First-principles data

Calculations on barium substituting for cesium in Cs₂GeAs₂ in Ibam, #72 (x_Ba = 12.5%) with rSCAN yield a total magnetization of the cell of 0.999 μB and a largest local magnetic moment (spin contribution) of 0.062 μB.

With GGA-PBEsol, we obtain for a (112̄0)-oriented surface of O3-NaTiS₂ (13.9 Å thick film) a density of states within about 0.2 eV of the Fermi energy of 0.504 states/eV per atom.

Calculations on Sr₂HfBiO₆ in P2₁/c, #14 with r2SCAN meta-GGA yield a unit cell dimension a of 5.860 angstrom, a lattice parameter b of 5.972 angstrom, a cell parameter along the c axis of 10.18 angstrom, a ρ of 7.498 g/cm^3, a mean NN distance of 2.182 angstrom and a ∠(a, c) of the conventional cell of 125.1 °.

With DFT-LDA, we obtain for a (101̄1)-oriented surface of Ta₂W in P3̄m1, #164 (9.2 Å thick film) a density of states within about 0.2 eV of the Fermi energy of 1.045 states/eV per atom.

With r2SCAN meta-GGA, we obtain for zirconium substituting for tantalum (site 2 of 3) in TiTa₅Al₂C₄ in P3̄m1, #164 (1 out of 20) a substitutional energy of -0.27 eV.

With PET-OMat-S (machine-learned potential), we obtain for Zr₆AlGa₂N₃ in C2/m, #12 a bulk elastic modulus of 126 GPa.

Calculations on the (010) surface of RbSiH3 in P21/m (13.4 Å film) with r2SCAN+D3(BJ) yield an IP of 4.01 eV.

Calculations on a (110)-oriented surface of Zr₄ZnIn in C2/m, #12 (10.9 Å thick film) with GGA-PBEsol yield a theoretical band gap of 0.00 eV.